Computed values

When SiCl4 on p(2×2)-O/Ru(0001), 0.25 ML O in hcp hollows (undissociated, 0.99 molecules/nm²) is calculated with r²SCAN+rVV10 (remark: at best metastable, as a reacted form is lower in r2SCAN+rVV10), the min. d(Cl–Ru), adsorbate Cl to surface Ru is 2.61 Å and the maximum adsorption-induced Si–Cl bond length change is 0.052 Å.